Simulation summary

| Crystal | Case | Functional | Remark | ΔE_uptake of the ligand [eV] |
|---|---|---|---|---|
| non-crystalline GaF3 | reaction Ga* + F* + HCOOH(g) → Ga(HCOO)* + HF(g) at a top Ga atom (originally bonded to 5 F), surface unit cell of 1.39 nm² | r2SCAN+rVV10 | not checked against measurements; one site of one small amorphous model | -0.45 |
| GaN(0001):F (3 F per 4 top Ga) | reaction Ga* + F* + H(Me2amd)(g) → Ga(Me2amd)* + HF(g) (Me2amd = N,N'-dimethylacetamidinate) at a top Ga atom (originally bonded to 3 N and 3 F), surface unit cell of 1.40 nm² | HSE06-D3(BJ)//r2SCAN+rVV10 | not checked against measurements; the polar slab has an unscreened field | -2.28 |
| non-crystalline HfF4 | reaction Hf(NMe2)2* + F* + HNMe2(g) → Hf(NMe2)3* + HF(g) at a top Hf atom (originally bonded to 6 F), surface unit cell of 1.39 nm² | RPBE//r2SCAN+rVV10 | not checked against measurements; a state may be metastable; one site of one small amorphous model | 2.15 |
| (001) surface of SnF4 | reaction SnBr2* + F* + HBr(g) → SnBr3* + HF(g) at a top Sn atom (originally bonded to 6 F), surface unit cell of 1.65 nm² | RPBE//r2SCAN+rVV10 | not checked against measurements; a state may be metastable | -0.12 |
| CoO(100) at zero adsorbate coverage | reaction CoCl2(py)* + pyridine(g) → CoCl2(py)2* (py = pyridine) at a top Co atom (originally bonded to 5 O), surface unit cell of 1.42 nm² | HSE06-D3(BJ)//r2SCAN+rVV10 | not checked against measurements; a state may be metastable | -0.65 |
| fluorinated bixbyite Y2O3(111), F areal density 3.1 × 10¹⁴ cm⁻² | reaction YI2* + F* + SiI4(g) → YI3* + SiFI3(g) at a top Y atom (originally bonded to 3 O and 3 F), surface unit cell of 1.94 nm² | HSE06-D3(BJ)//r2SCAN+rVV10 | not checked against measurements; a state may be metastable | -0.37 |
| non-crystalline HfOF2 | reaction Hf(HCOO)3* + F* + HCOOH(g) → Hf(HCOO)4* + HF(g) at a top Hf atom (originally bonded to 6 F), surface unit cell of 1.39 nm² | ωB97M-V//r2SCAN+rVV10 | not checked against measurements; one site of one small amorphous model | -0.05 |
| 5-fold site of α-AlF3(01-12) | reaction Al(OiPr)2* + F* + iPrOH(g) → Al(OiPr)3* + HF(g) at a top Al atom (originally bonded to 5 F), surface unit cell of 1.92 nm² | ωB97M-V//r2SCAN+rVV10 | not checked against measurements; a state may be metastable | 0.80 |
| fluorinated monoclinic HfO2(-111) surface at a F coverage of 18.3 nm⁻² | reaction Hf(tfac)3* + F* + Htfac(g) → Hf(tfac)4* + HF(g) (tfac = trifluoroacetylacetonate) at a top Hf atom (originally bonded to 6 F; already out on the surface, 6.3 Å from its lattice site), rebuilt surface geometry, in-plane cell area 1.31 nm² | RPBE//r2SCAN+rVV10 | not checked against measurements; a state may be metastable; crowded by its periodic images; includes a rearrangement of the surface; the surface has many rebuilt forms, and lower ones may exist; the surface is metastable, as it has a lower form | 1.35 |
| ZrF4(100) in the β phase | reaction Zr(CF3COO)* + F* + CF3COOH(g) → Zr(CF3COO)2* + HF(g) at a top Zr atom (originally bonded to 6 F), surface unit cell of 1.54 nm² | ωB97M-V//r2SCAN+rVV10 | not checked against measurements | -0.06 |
| ZnF2(110) | reaction Zn* + en(g) → Zn(en)* (en = ethylenediamine) at a top Zn atom (originally bonded to 5 F), 1.65 nm² cell | HSE06-D3(BJ)//r2SCAN+rVV10 | not checked against measurements | -2.87 |
| surface-fluorinated rutile-type SnO2(110) with an areal F density of 9.3 nm⁻² | reaction Sn(acnac)* + F* + Hacnac(g) → Sn(acnac)2* + HF(g) (acnac = 4-iminopent-2-en-2-olate) at a top Sn atom (originally bonded to 5 O and 1 F), surface unit cell of 1.29 nm² | r2SCAN+rVV10 | not checked against measurements; a state may be metastable; crowded by its periodic images; sensitive to the slab's thickness | 0.82 |